Relaxed structures from a DFT study of H2 adsorbed on bare Ni(111)

They can include metastable forms and reference structures, such as a clean host or a free molecule. Learned potentials proposed many of the starting structures, and made any amorphous part.

A slab (H2Ni64, net moment 49.8 μB), relaxed in r2SCAN+rVV10 with the first 32 atoms held:
66
Lattice="9.8011 0 0 -4.9006 8.488 0 0 0 23" pbc="T T F"
Ni 0 1.415 5
Ni 2.45 1.415 5
Ni 4.901 1.415 5
Ni 7.351 1.415 5
Ni -1.225 3.537 5
Ni 1.225 3.537 5
Ni 3.675 3.537 5
Ni 6.126 3.537 5
Ni -2.45 5.659 5
Ni 0 5.659 5
Ni 2.45 5.659 5
Ni 4.901 5.659 5
Ni -3.675 7.781 5
Ni -1.225 7.781 5
Ni 1.225 7.781 5
Ni 3.675 7.781 5
Ni 1.225 0.707 7.001
Ni 3.675 0.707 7.001
Ni 6.126 0.707 7.001
Ni 8.576 0.707 7.001
Ni 0 2.829 7.001
Ni 2.45 2.829 7.001
Ni 4.901 2.829 7.001
Ni 7.351 2.829 7.001
Ni -1.225 4.951 7.001
Ni 1.225 4.951 7.001
Ni 3.675 4.951 7.001
Ni 6.126 4.951 7.001
Ni -2.45 7.073 7.001
Ni 0 7.073 7.001
Ni 2.45 7.073 7.001
Ni 4.901 7.073 7.001
Ni -1.21 2.119 8.99
Ni 1.236 2.117 8.988
Ni 3.689 2.115 8.989
Ni 6.137 2.115 8.988
Ni -2.434 4.237 8.992
Ni 0.013 4.248 9.006
Ni 2.459 4.239 8.992
Ni 4.913 4.236 8.989
Ni -3.658 6.357 8.99
Ni -1.205 6.354 9.003
Ni 1.227 6.352 9.008
Ni 3.685 6.358 8.989
Ni -4.888 8.48 8.988
Ni -2.435 8.477 8.989
Ni 0.014 8.477 8.992
Ni 2.46 8.476 8.99
Ni 0.021 1.399 10.974
Ni 2.471 1.402 10.975
Ni 4.922 1.407 10.976
Ni 7.372 1.402 10.973
Ni -1.214 3.507 10.971
Ni 1.261 3.502 10.966
Ni 3.7 3.522 10.977
Ni 6.143 3.522 10.977
Ni -2.453 5.645 10.967
Ni 2.495 5.645 10.969
Ni 4.922 5.646 10.975
Ni -3.657 7.77 10.975
Ni -1.216 7.791 10.964
Ni 1.255 7.785 10.971
Ni 3.699 7.77 10.974
Ni 0.022 5.646 11.079
H -0.291 5.322 12.595
H 0.304 5.961 12.603

A slab (H2Ni64, net moment 50.4 μB), relaxed in r2SCAN+rVV10 with the first 32 atoms held:
66
Lattice="9.8011 0 0 -4.9006 8.488 0 0 0 23" pbc="T T F"
Ni 0 1.415 5
Ni 2.45 1.415 5
Ni 4.901 1.415 5
Ni 7.351 1.415 5
Ni -1.225 3.537 5
Ni 1.225 3.537 5
Ni 3.675 3.537 5
Ni 6.126 3.537 5
Ni -2.45 5.659 5
Ni 0 5.659 5
Ni 2.45 5.659 5
Ni 4.901 5.659 5
Ni -3.675 7.781 5
Ni -1.225 7.781 5
Ni 1.225 7.781 5
Ni 3.675 7.781 5
Ni 1.225 0.707 7.001
Ni 3.675 0.707 7.001
Ni 6.126 0.707 7.001
Ni 8.576 0.707 7.001
Ni 0 2.829 7.001
Ni 2.45 2.829 7.001
Ni 4.901 2.829 7.001
Ni 7.351 2.829 7.001
Ni -1.225 4.951 7.001
Ni 1.225 4.951 7.001
Ni 3.675 4.951 7.001
Ni 6.126 4.951 7.001
Ni -2.45 7.073 7.001
Ni 0 7.073 7.001
Ni 2.45 7.073 7.001
Ni 4.901 7.073 7.001
Ni -1.212 2.114 8.992
Ni 1.238 2.114 8.992
Ni 3.688 2.114 8.992
Ni 6.139 2.114 8.992
Ni -2.437 4.236 8.992
Ni 0.013 4.236 8.992
Ni 2.463 4.236 8.992
Ni 4.913 4.236 8.992
Ni -3.663 6.358 8.992
Ni -1.212 6.358 8.992
Ni 1.238 6.358 8.992
Ni 3.688 6.359 8.992
Ni -4.888 8.48 8.992
Ni -2.438 8.48 8.992
Ni 0.013 8.48 8.992
Ni 2.463 8.48 8.992
Ni 0.02 1.403 10.977
Ni 2.47 1.403 10.977
Ni 4.92 1.403 10.977
Ni 7.371 1.403 10.977
Ni -1.206 3.525 10.978
Ni 1.245 3.524 10.977
Ni 3.696 3.525 10.977
Ni 6.146 3.525 10.977
Ni -2.43 5.647 10.978
Ni 0.02 5.647 10.978
Ni 2.471 5.647 10.977
Ni 4.921 5.647 10.977
Ni -3.655 7.769 10.977
Ni -1.205 7.769 10.977
Ni 1.245 7.77 10.977
Ni 3.695 7.769 10.977
H 1.078 5.865 13.822
H 0.997 5.822 14.562

A slab (H2Ni64, net moment 49.5 μB), relaxed in r2SCAN+rVV10 with the first 32 atoms held:
66
Lattice="9.8011 0 0 -4.9006 8.488 0 0 0 23" pbc="T T F"
Ni 0 1.415 5
Ni 2.45 1.415 5
Ni 4.901 1.415 5
Ni 7.351 1.415 5
Ni -1.225 3.537 5
Ni 1.225 3.537 5
Ni 3.675 3.537 5
Ni 6.126 3.537 5
Ni -2.45 5.659 5
Ni 0 5.659 5
Ni 2.45 5.659 5
Ni 4.901 5.659 5
Ni -3.675 7.781 5
Ni -1.225 7.781 5
Ni 1.225 7.781 5
Ni 3.675 7.781 5
Ni 1.225 0.707 7.001
Ni 3.675 0.707 7.001
Ni 6.126 0.707 7.001
Ni 8.576 0.707 7.001
Ni 0 2.829 7.001
Ni 2.45 2.829 7.001
Ni 4.901 2.829 7.001
Ni 7.351 2.829 7.001
Ni -1.225 4.951 7.001
Ni 1.225 4.951 7.001
Ni 3.675 4.951 7.001
Ni 6.126 4.951 7.001
Ni -2.45 7.073 7.001
Ni 0 7.073 7.001
Ni 2.45 7.073 7.001
Ni 4.901 7.073 7.001
Ni -1.212 2.111 8.991
Ni 1.242 2.122 8.994
Ni 3.691 2.116 8.993
Ni 6.139 2.11 8.993
Ni -2.439 4.237 8.988
Ni 0.013 4.239 8.982
Ni 4.909 4.24 8.993
Ni 2.463 4.259 9.009
Ni -3.665 6.362 8.991
Ni -1.213 6.359 8.981
Ni 1.234 6.358 8.991
Ni 3.676 6.359 8.994
Ni -4.887 8.48 8.981
Ni -2.429 8.481 8.992
Ni 0.03 8.47 9.009
Ni 2.458 8.469 8.996
Ni 0.029 1.415 10.969
Ni 2.475 1.407 10.98
Ni 4.922 1.406 10.981
Ni 7.367 1.41 10.975
Ni -1.216 3.515 10.969
Ni 1.244 3.518 10.973
Ni 3.699 3.525 10.981
Ni 6.14 3.523 10.981
Ni -2.448 5.643 10.969
Ni -0.034 5.623 10.968
Ni 4.925 5.641 10.976
Ni -3.639 7.773 10.969
Ni -1.214 7.773 10.974
Ni 3.751 7.797 10.969
Ni 2.464 5.658 11.069
Ni 1.25 7.758 11.065
H 1.069 6.215 11.944
H 2.639 7.173 11.938

A slab (H2Ni64, net moment 49.9 μB), relaxed in r2SCAN+rVV10 with the first 32 atoms held:
66
Lattice="9.8011 0 0 -4.9006 8.488 0 0 0 23" pbc="T T F"
Ni 0 1.415 5
Ni 2.45 1.415 5
Ni 4.901 1.415 5
Ni 7.351 1.415 5
Ni -1.225 3.537 5
Ni 1.225 3.537 5
Ni 3.675 3.537 5
Ni 6.126 3.537 5
Ni -2.45 5.659 5
Ni 0 5.659 5
Ni 2.45 5.659 5
Ni 4.901 5.659 5
Ni -3.675 7.781 5
Ni -1.225 7.781 5
Ni 1.225 7.781 5
Ni 3.675 7.781 5
Ni 1.225 0.707 7.001
Ni 3.675 0.707 7.001
Ni 6.126 0.707 7.001
Ni 8.576 0.707 7.001
Ni 0 2.829 7.001
Ni 2.45 2.829 7.001
Ni 4.901 2.829 7.001
Ni 7.351 2.829 7.001
Ni -1.225 4.951 7.001
Ni 1.225 4.951 7.001
Ni 3.675 4.951 7.001
Ni 6.126 4.951 7.001
Ni -2.45 7.073 7.001
Ni 0 7.073 7.001
Ni 2.45 7.073 7.001
Ni 4.901 7.073 7.001
Ni -1.211 2.119 8.988
Ni 1.236 2.119 8.991
Ni 3.688 2.115 8.99
Ni 6.137 2.115 8.989
Ni -2.435 4.239 8.992
Ni 0.014 4.247 9.005
Ni 2.459 4.239 8.992
Ni 4.912 4.236 8.99
Ni -3.659 6.357 8.991
Ni -1.204 6.353 9.006
Ni 1.229 6.351 9.006
Ni 3.684 6.358 8.991
Ni -4.888 8.48 8.988
Ni -2.435 8.477 8.99
Ni 0.012 8.477 8.992
Ni 2.46 8.477 8.987
Ni 0.02 1.4 10.974
Ni 2.471 1.402 10.975
Ni 4.921 1.407 10.976
Ni 7.371 1.402 10.973
Ni -1.218 3.503 10.963
Ni 1.259 3.506 10.971
Ni 3.7 3.522 10.978
Ni 6.142 3.523 10.977
Ni -2.451 5.647 10.971
Ni 2.493 5.644 10.972
Ni 4.921 5.646 10.976
Ni -3.659 7.771 10.976
Ni -1.216 7.788 10.971
Ni 1.257 7.791 10.963
Ni 3.698 7.77 10.974
Ni 0.019 5.647 11.079
H 0.412 5.452 12.596
H -0.373 5.843 12.596

A slab (H2Ni64, net moment 39.3 μB), relaxed in rev-vdW-DF2 with the first 32 atoms held:
66
Lattice="9.8913 0 0 -4.9457 8.5661 0 0 0 23.2116" pbc="T T F"
Ni 0 1.428 5.046
Ni 2.472 1.428 5.046
Ni 4.946 1.428 5.046
Ni 7.419 1.428 5.046
Ni -1.236 3.57 5.046
Ni 1.236 3.57 5.046
Ni 3.709 3.57 5.046
Ni 6.182 3.57 5.046
Ni -2.473 5.711 5.046
Ni 0 5.711 5.046
Ni 2.473 5.711 5.046
Ni 4.946 5.711 5.046
Ni -3.709 7.853 5.046
Ni -1.236 7.853 5.046
Ni 1.236 7.853 5.046
Ni 3.709 7.853 5.046
Ni 1.236 0.714 7.065
Ni 3.709 0.714 7.065
Ni 6.182 0.714 7.065
Ni 8.655 0.714 7.065
Ni 0 2.855 7.065
Ni 2.472 2.855 7.065
Ni 4.946 2.855 7.065
Ni 7.419 2.855 7.065
Ni -1.236 4.997 7.065
Ni 1.236 4.997 7.065
Ni 3.709 4.997 7.065
Ni 6.182 4.997 7.065
Ni -2.473 7.138 7.065
Ni 0 7.138 7.065
Ni 2.473 7.138 7.065
Ni 4.946 7.138 7.065
Ni -1.23 2.142 9.077
Ni 1.238 2.141 9.074
Ni 3.713 2.138 9.076
Ni 6.187 2.138 9.077
Ni -2.466 4.28 9.076
Ni 0.004 4.293 9.096
Ni 2.476 4.281 9.075
Ni 4.95 4.281 9.076
Ni -3.701 6.422 9.075
Ni -1.222 6.416 9.095
Ni 1.23 6.416 9.096
Ni 3.71 6.423 9.074
Ni -4.942 8.564 9.075
Ni -2.467 8.56 9.075
Ni 0.005 8.561 9.076
Ni 2.475 8.559 9.077
Ni 0.004 1.421 11.074
Ni 2.477 1.425 11.072
Ni 4.951 1.43 11.074
Ni 7.423 1.425 11.073
Ni 1.255 3.546 11.066
Ni -1.243 3.552 11.073
Ni 3.718 3.564 11.074
Ni 6.182 3.563 11.074
Ni -2.493 5.707 11.065
Ni 2.502 5.706 11.065
Ni 4.95 5.708 11.072
Ni -3.709 7.851 11.073
Ni -1.243 7.871 11.065
Ni 1.248 7.866 11.073
Ni 3.716 7.852 11.074
Ni 0.005 5.707 11.189
H -0.204 5.322 12.723
H 0.229 6.086 12.723

A slab (H2Ni64, net moment 39.5 μB), relaxed in vdW-DF2 with the first 32 atoms held:
66
Lattice="10.2343 0 0 -5.1172 8.8632 0 0 0 24.0166" pbc="T T F"
Ni 0 1.478 5.221
Ni 2.558 1.478 5.221
Ni 5.118 1.478 5.221
Ni 7.676 1.478 5.221
Ni -1.279 3.693 5.221
Ni 1.279 3.693 5.221
Ni 3.837 3.693 5.221
Ni 6.397 3.693 5.221
Ni -2.558 5.909 5.221
Ni 0 5.909 5.221
Ni 2.558 5.909 5.221
Ni 5.118 5.909 5.221
Ni -3.837 8.125 5.221
Ni -1.279 8.125 5.221
Ni 1.279 8.125 5.221
Ni 3.837 8.125 5.221
Ni 1.279 0.738 7.31
Ni 3.837 0.738 7.31
Ni 6.397 0.738 7.31
Ni 8.955 0.738 7.31
Ni 0 2.954 7.31
Ni 2.558 2.954 7.31
Ni 5.118 2.954 7.31
Ni 7.676 2.954 7.31
Ni -1.279 5.17 7.31
Ni 1.279 5.17 7.31
Ni 3.837 5.17 7.31
Ni 6.397 5.17 7.31
Ni -2.558 7.386 7.31
Ni 0 7.386 7.31
Ni 2.558 7.386 7.31
Ni 5.118 7.386 7.31
Ni -0.001 0 9.388
Ni -1.277 2.219 9.387
Ni 1.276 2.218 9.385
Ni 3.837 2.216 9.39
Ni 6.397 2.215 9.39
Ni -2.557 4.432 9.387
Ni 0 4.449 9.421
Ni 2.557 4.433 9.387
Ni 5.117 4.432 9.39
Ni -3.834 6.649 9.386
Ni -1.265 6.639 9.421
Ni 1.264 6.639 9.421
Ni 3.834 6.649 9.385
Ni -2.558 8.859 9.386
Ni 0 8.861 9.387
Ni 2.557 8.859 9.387
Ni -1.297 3.675 11.448
Ni 1.294 3.671 11.444
Ni -2.59 5.908 11.444
Ni 2.585 5.907 11.444
Ni 1.286 8.149 11.447
Ni -1.294 8.153 11.444
Ni -0.003 1.476 11.456
Ni 2.555 1.479 11.456
Ni 5.115 1.485 11.458
Ni 7.674 1.478 11.457
Ni 3.84 3.692 11.458
Ni 6.388 3.691 11.458
Ni 5.114 5.911 11.456
Ni -3.844 8.128 11.456
Ni 3.838 8.128 11.456
Ni -0.002 5.91 11.617
H -0.202 5.572 13.329
H 0.209 6.245 13.328

A slab (H2Ni64, net moment 41.6 μB), relaxed in RPBE with the first 32 atoms held:
66
Lattice="10.0491 0 0 -5.0245 8.7028 0 0 0 23.5819" pbc="T T F"
Ni 0 1.451 5.126
Ni 2.512 1.451 5.126
Ni 5.025 1.451 5.126
Ni 7.537 1.451 5.126
Ni -1.256 3.627 5.126
Ni 1.256 3.627 5.126
Ni 3.768 3.627 5.126
Ni 6.281 3.627 5.126
Ni -2.512 5.802 5.126
Ni 0 5.802 5.126
Ni 2.512 5.802 5.126
Ni 5.025 5.802 5.126
Ni -3.768 7.978 5.126
Ni -1.256 7.978 5.126
Ni 1.256 7.978 5.126
Ni 3.768 7.978 5.126
Ni 1.256 0.725 7.178
Ni 3.768 0.725 7.178
Ni 6.281 0.725 7.178
Ni 8.793 0.725 7.178
Ni 0 2.901 7.178
Ni 2.512 2.901 7.178
Ni 5.025 2.901 7.178
Ni 7.537 2.901 7.178
Ni -1.256 5.076 7.178
Ni 1.256 5.076 7.178
Ni 3.768 5.076 7.178
Ni 6.281 5.076 7.178
Ni -2.512 7.252 7.178
Ni 0 7.252 7.178
Ni 2.512 7.252 7.178
Ni 5.025 7.252 7.178
Ni -1.247 2.176 9.219
Ni 1.26 2.174 9.216
Ni 3.775 2.171 9.218
Ni 6.288 2.171 9.218
Ni -2.503 4.348 9.218
Ni 2.517 4.348 9.217
Ni 5.031 4.348 9.218
Ni 0.007 4.361 9.24
Ni -3.758 6.523 9.217
Ni -1.239 6.517 9.238
Ni 1.251 6.516 9.24
Ni 3.771 6.524 9.216
Ni -5.019 8.699 9.217
Ni -2.504 8.695 9.217
Ni 0.008 8.696 9.218
Ni 2.516 8.694 9.219
Ni 0.009 1.441 11.242
Ni 2.521 1.445 11.241
Ni 5.034 1.45 11.243
Ni 7.546 1.444 11.242
Ni -1.258 3.604 11.242
Ni 1.281 3.598 11.234
Ni 3.783 3.618 11.244
Ni 6.286 3.617 11.243
Ni -2.529 5.795 11.234
Ni 2.548 5.794 11.235
Ni 5.034 5.796 11.241
Ni -3.763 7.974 11.242
Ni -1.259 7.995 11.233
Ni 1.274 7.99 11.242
Ni 3.781 7.974 11.242
Ni 0.01 5.796 11.37
H -0.212 5.425 12.924
H 0.242 6.159 12.925

A slab (H2Ni64, net moment 38.9 μB), relaxed in rev-vdW-DF2 with the first 32 atoms held:
66
Lattice="9.8913 0 0 -4.9457 8.5661 0 0 0 23.2116" pbc="T T F"
Ni 0 1.428 5.046
Ni 2.472 1.428 5.046
Ni 4.946 1.428 5.046
Ni 7.419 1.428 5.046
Ni -1.236 3.57 5.046
Ni 1.236 3.57 5.046
Ni 3.709 3.57 5.046
Ni 6.182 3.57 5.046
Ni -2.473 5.711 5.046
Ni 0 5.711 5.046
Ni 2.473 5.711 5.046
Ni 4.946 5.711 5.046
Ni -3.709 7.853 5.046
Ni -1.236 7.853 5.046
Ni 1.236 7.853 5.046
Ni 3.709 7.853 5.046
Ni 1.236 0.714 7.065
Ni 3.709 0.714 7.065
Ni 6.182 0.714 7.065
Ni 8.655 0.714 7.065
Ni 0 2.855 7.065
Ni 2.472 2.855 7.065
Ni 4.946 2.855 7.065
Ni 7.419 2.855 7.065
Ni -1.236 4.997 7.065
Ni 1.236 4.997 7.065
Ni 3.709 4.997 7.065
Ni 6.182 4.997 7.065
Ni -2.473 7.138 7.065
Ni 0 7.138 7.065
Ni 2.473 7.138 7.065
Ni 4.946 7.138 7.065
Ni 0.006 0 9.076
Ni 2.478 -0.001 9.076
Ni -1.23 2.141 9.078
Ni 1.243 2.147 9.086
Ni 3.716 2.14 9.077
Ni 6.189 2.138 9.074
Ni -2.465 4.279 9.077
Ni 0.008 4.277 9.078
Ni 2.476 4.277 9.078
Ni 4.95 4.278 9.077
Ni -3.704 6.42 9.074
Ni -1.227 6.419 9.077
Ni 1.242 6.416 9.085
Ni 3.711 6.418 9.078
Ni 0.006 8.56 9.075
Ni 2.479 8.56 9.076
Ni 0.008 1.41 11.069
Ni 2.484 1.41 11.068
Ni 4.958 1.421 11.07
Ni 7.426 1.421 11.071
Ni -1.24 3.557 11.097
Ni 3.73 3.556 11.096
Ni 6.191 3.559 11.065
Ni -2.48 5.715 11.068
Ni -0.009 5.721 11.1
Ni 2.498 5.72 11.102
Ni 4.968 5.713 11.069
Ni -1.228 7.849 11.07
Ni 1.245 7.846 11.068
Ni 3.716 7.849 11.07
Ni -3.702 7.85 11.073
Ni 1.245 3.566 11.154
H -0.034 4.272 12.023
H 2.523 4.272 12.023

A slab (H2Ni64, net moment 39.1 μB), relaxed in vdW-DF2 with the first 32 atoms held:
66
Lattice="10.2343 0 0 -5.1172 8.8632 0 0 0 24.0166" pbc="T T F"
Ni 0 1.478 5.221
Ni 2.558 1.478 5.221
Ni 5.118 1.478 5.221
Ni 7.676 1.478 5.221
Ni -1.279 3.693 5.221
Ni 1.279 3.693 5.221
Ni 3.837 3.693 5.221
Ni 6.397 3.693 5.221
Ni -2.558 5.909 5.221
Ni 0 5.909 5.221
Ni 2.558 5.909 5.221
Ni 5.118 5.909 5.221
Ni -3.837 8.125 5.221
Ni -1.279 8.125 5.221
Ni 1.279 8.125 5.221
Ni 3.837 8.125 5.221
Ni 1.279 0.738 7.31
Ni 3.837 0.738 7.31
Ni 6.397 0.738 7.31
Ni 8.955 0.738 7.31
Ni 0 2.954 7.31
Ni 2.558 2.954 7.31
Ni 5.118 2.954 7.31
Ni 7.676 2.954 7.31
Ni -1.279 5.17 7.31
Ni 1.279 5.17 7.31
Ni 3.837 5.17 7.31
Ni 6.397 5.17 7.31
Ni -2.558 7.386 7.31
Ni 0 7.386 7.31
Ni 2.558 7.386 7.31
Ni 5.118 7.386 7.31
Ni 0.003 0.003 9.389
Ni 2.56 0.003 9.389
Ni -1.277 2.219 9.393
Ni 1.283 2.227 9.404
Ni 3.842 2.218 9.393
Ni 6.4 2.214 9.388
Ni -2.554 4.428 9.393
Ni 0.005 4.427 9.391
Ni 2.558 4.426 9.391
Ni 5.118 4.427 9.393
Ni -3.836 6.645 9.385
Ni -1.271 6.644 9.391
Ni 1.281 6.64 9.402
Ni 3.834 6.643 9.392
Ni 0.002 8.86 9.39
Ni 2.561 8.86 9.39
Ni -2.579 5.921 11.449
Ni 5.139 5.92 11.449
Ni 0 1.458 11.451
Ni 2.562 1.459 11.451
Ni 5.122 1.476 11.456
Ni 7.674 1.475 11.456
Ni -1.289 3.681 11.495
Ni 3.851 3.681 11.492
Ni 6.398 3.685 11.45
Ni -0.021 5.928 11.497
Ni 2.585 5.928 11.497
Ni -3.836 8.127 11.458
Ni -1.276 8.126 11.455
Ni 1.28 8.123 11.454
Ni 3.837 8.127 11.455
Ni 1.281 3.692 11.57
H -0.049 4.427 12.397
H 2.607 4.428 12.396

A slab (H2Ni64, net moment 41.3 μB), relaxed in RPBE with the first 32 atoms held:
66
Lattice="10.0491 0 0 -5.0245 8.7028 0 0 0 23.5819" pbc="T T F"
Ni 0 1.451 5.126
Ni 2.512 1.451 5.126
Ni 5.025 1.451 5.126
Ni 7.537 1.451 5.126
Ni -1.256 3.627 5.126
Ni 1.256 3.627 5.126
Ni 3.768 3.627 5.126
Ni 6.281 3.627 5.126
Ni -2.512 5.802 5.126
Ni 0 5.802 5.126
Ni 2.512 5.802 5.126
Ni 5.025 5.802 5.126
Ni -3.768 7.978 5.126
Ni -1.256 7.978 5.126
Ni 1.256 7.978 5.126
Ni 3.768 7.978 5.126
Ni 1.256 0.725 7.178
Ni 3.768 0.725 7.178
Ni 6.281 0.725 7.178
Ni 8.793 0.725 7.178
Ni 0 2.901 7.178
Ni 2.512 2.901 7.178
Ni 5.025 2.901 7.178
Ni 7.537 2.901 7.178
Ni -1.256 5.076 7.178
Ni 1.256 5.076 7.178
Ni 3.768 5.076 7.178
Ni 6.281 5.076 7.178
Ni -2.512 7.252 7.178
Ni 0 7.252 7.178
Ni 2.512 7.252 7.178
Ni 5.025 7.252 7.178
Ni -1.246 2.175 9.221
Ni 1.266 2.181 9.23
Ni 3.778 2.174 9.219
Ni 6.291 2.171 9.216
Ni -2.501 4.345 9.22
Ni 0.011 4.345 9.217
Ni 2.518 4.344 9.217
Ni 5.032 4.345 9.22
Ni -3.761 6.521 9.217
Ni -1.244 6.52 9.22
Ni 1.264 6.516 9.228
Ni 3.772 6.519 9.221
Ni -5.015 8.702 9.219
Ni -2.505 8.701 9.219
Ni 0.009 8.695 9.218
Ni 2.522 8.696 9.218
Ni 0.013 1.429 11.239
Ni 2.529 1.43 11.238
Ni 5.042 1.442 11.239
Ni 7.55 1.442 11.24
Ni 6.295 3.613 11.234
Ni -2.516 5.804 11.238
Ni 5.053 5.802 11.239
Ni -3.756 7.973 11.243
Ni -1.241 7.971 11.239
Ni 1.27 7.968 11.238
Ni 3.78 7.971 11.24
Ni -1.248 3.615 11.268
Ni 1.271 3.626 11.33
Ni 3.789 3.612 11.268
Ni -0.006 5.804 11.272
Ni 2.543 5.803 11.274
H -0.022 4.335 12.192
H 2.566 4.333 12.192
